First-principles data

- rhombohedral LiAgFeNi3O8 (R3m, rhombohedral): PBEsol (remark: doubtful: the cell and its end members may not have kept one structure) mixing energy relative to Li2FeNi3O8 and Ag2FeNi3O8 in the R-3m structure 13.93 meV/atom